[HISS] BrCdCl2Cs (space group #123), I(Cl), 1 of 12 replaced: calculated widest gap near the Fermi level = 2.804 eV, calculated gap between filled and empty levels = 2.804 eV
[r2SCAN meta-GGA] Ge3IrSr (space group #107): lattice constant a = 4.477 Å, lattice constant c = 10.10 Å
[DFT (PBEsol)] CdO (space group I4/mcm), (100) surface, 7.6 Å film: ionization potential = 5.07 eV
[r2SCAN meta-GGA] Pt5Ag6 (space group C2/m): formation energy = -0.04 eV per atom
[AM05] PbSSnTe (space group #1), I(Te) (next to 2 Pb and 4 Sn), 1 of 8 replaced (remark: doubtful: it includes the strain energy of another functional's geometry): substitution energy = 0.10 eV
[HSE06 hybrid DFT] FeTi2 (space group #139), (110)-oriented surface, 8.3 Å thick film (remark: doubtful: it includes the strain energy of another functional's geometry): surface energy = 2.30 J/m²
[r²SCAN+rVV10] Fe2H2TiZr (space group #12) (remark: doubtful: the cells may be in different spin or electronic states, so their differences needn't come from the stated change): volume = 10.2 Å³ per atom
[SOGGA] TaTiW2 (space group #99), neutral H(i), 32-atom supercell, referenced to the pure elements (remark: doubtful: it includes the strain energy of another functional's geometry): formation energy = -0.79 eV
[HISS] Al11Cu2GaTi2 (space group #1), dopants close together (remark: doubtful: it includes the strain energy of another functional's geometry): interaction energy of the pair (negative for attraction) = -0.153 eV
[r2SCAN meta-GGA] BaNb2O12Pb3Ti2 (space group #107): density = 7.897 g/cm³, mean distance to the nearest neighbour = 2.149 Å, lattice constant a = 5.682 Å, lattice constant c = 16.05 Å, mean distance from Pb to its 12 nearest neighbours = 2.841 Å, mean distance from Ba to its 12 nearest neighbours = 2.849 Å
[vdW-DF3-opt2] BMgPtRh2 (space group #123): density of states within about 0.4 eV of the Fermi level = 0.643 states/eV per atom
[r2SCAN meta-GGA] Al4As3P (space group #6), neutral As(i), periodic cell with 32 atoms: net spin moment of the cell = 1 μB, largest spin moment on one atom = 0.199 μB
[r2SCAN meta-GGA] BaHf4S8 (space group #166), O(S) (site 2 of 2), 1 of 16 replaced: density of states within about 0.4 eV of the Fermi level = 0.331 states/eV per atom
[rMS-RPBEl] Sb2S2Te (space group R-3m), sheet, 2 layers: ionization potential = 5.70 eV
[HSE06 hybrid DFT] La5P4S (space group #139), (100)-oriented surface, 8.4 Å thick film: work function = 2.57 eV
[optPBE-vdW] Co (space group #191), (0001)-oriented surface, 6.4 Å thick film: density of states within about 0.2 eV of the Fermi level = 1.359 states/eV per atom, spin polarisation near the Fermi level = -77.44 %, largest spin moment on one atom = 1.718 μB
[HSE06 hybrid DFT] AuTa8 (space group #139): density of states within about 0.2 eV of the Fermi level = 0.582 states/eV per atom
[HSE06 hybrid DFT] CsInP2Zn (space group #12), (010)-oriented surface, 8.3 Å thick film: ionization potential = 4.04 eV
[optB86b-vdW] Ca4SeTe3 (space group #65), I(Se), 1 of 4 replaced (remark: doubtful: it includes the strain energy of another functional's geometry): substitution energy = 1.07 eV
[HSE06 hybrid DFT] BaPd2SbSn (space group #129), (100)-oriented surface, 9.3 Å thick film: density of states within about 0.2 eV of the Fermi level = 0.534 states/eV per atom
[DFT (PBEsol)] SrMg4Ag2 (space group P42/mnm): volume = 23.3 Å³ per atom
[r2SCAN meta-GGA] Ni3Sn2Sb2 (space group P1), neutral Ni-on-Sb antisite (5-fold site), 35-atom cell: mean outward shift of the defect site's first shell of neighbours = 0.068 Å, largest shift of a host atom = 0.326 Å
[BEEF-vdW] W2S3Te (space group C2/m), sheet, 4 layers: hole mass (harmonic mean over directions) = 0.711 m_e
[DFT (PBEsol)] Al8La3Sr (space group #8), neutral V(La) (next to 12 Al, 1 La and 3 Sr), 36-atom supercell, referenced to the pure elements: formation energy = 2.18 eV